ZrPtPb (F-43m) by r²SCAN => bulk-to-shear modulus ratio 2.29, longitudinal sound velocity 4.18 km/s, speed of sound (transverse waves) 2.20 km/s, Debye velocity 2.46 km/s, ΘD 259 K, theoretical minimum κL 0.60 W/m-K